First-principles data

Within RPBE on rescaled PBEsol geometries, the open ledge with line direction [112̄] on the (111)-oriented surface of NiSi₂ (Fm-3m fluorite type, unreconstructed surface, step height of one layer) (remark: the same calculation in r2SCAN+rVV10 missed its lab check; not converged with the slab's thickness or the k-mesh) is found to have a ratio of this step's formation energy per length to that of the close-packed B-type step with a triangular microfacet of 1.76.